crystal & symmetry & case & theory & remark & result & measured \\
\hline
Y6Co4NiPd & I4/mmm & -1.2% uniaxial strain along [100] & r2SCAN+rVV10 & - & electronic DOS in a window of about ±0.4 eV centered on the Fermi energy 0.453 states/eV per atom; DOS spin polarization near E_F 21.14 %; largest on-site spin moment 1.358 μ_B & - \\
Pt₂CdGa₂ & No. 164 & - & TM & doubtful: the cell isn't fully relaxed & mean atomic volume 17.4 Å³/atom & - \\
PbO₂ (lead(IV) oxide) & No. 58 & P = 3 GPa & HISS & doubtful & calculated energy band gap 1.28 eV & PbO2 (β, P42/mnm) at ambient pressure: optical gap = 1.7 eV \\
B₄PNSb₂ & No. 160 & - & DFT-HSE06 & - & electronic DOS in a window of about ±0.2 eV centered on the Fermi energy 0.057 states/eV per atom & - \\
SrRuCdH₆ & No. 160 & - & PBE0 & - & calculated lowest direct bandgap 4.425 eV & - \\
Ni5Cu & P4/mmm & - & EAM (force field) & - & mean atomic volume 11.0 Å³/atom & - \\
Li₂SrGeS₄ & No. 121 & - & DFT-HSE06 & - & calculated lowest direct bandgap 3.136 eV & band gap = 3.75 eV (tetragonal) \\
TiNbSe₄ & No. 10 & (001) plane strained biaxially by +2%, remaining dimensions unchanged & GFN1-xTB (tight binding) & doubtful: it relaxed to a cell whose proportions differ from the given one's by over 8% & wavenumber of the lowest-lying optical phonon at the Brillouin zone centre (negative if imaginary) 46.26 1/cm & - \\
Ga5AlN2Sb4 & P3m1 & - & DFT-r2SCAN & - & mean atomic volume 22.9 Å³/atom & - \\
Ca₂SnPb₃Te₆ & No. 5 & - & HSEsol & - & calculated energy band gap 1.31 eV & - \\
Hf₂SSe₂Te & No. 156 & [112̄0] axis strained uniaxially by -0.75% & r2SCAN+D3(BJ) & - & electronic DOS in a window of about ±0.2 eV centered on the Fermi energy 0.181 states/eV per atom; strain energy 0.546 meV atom⁻¹; uniaxial stress (tension positive) -0.795 GPa & - \\
EuAg₂Zn₂ & No. 139 & - & PBEsol+U & - & net magnetic moment μ 1.45 Bohr magnetons per atom & - \\